Computed values

We ran r2SCAN + SOC on p-type conduction in C5H12CuIN2S (P-1) (remark: The holes are so heavy that they may hop rather than move in bands, which the calculation assumes) and found that its S (600 K, doping 1e+18 cm⁻³) is 760 μV/K, its S (600 K, doping 1e+19 cm⁻³) is 562 μV/K, its S (600 K, doping 1e+20 cm⁻³) is 364 μV/K and its S (600 K, doping 1e+21 cm⁻³) is 168 μV/K.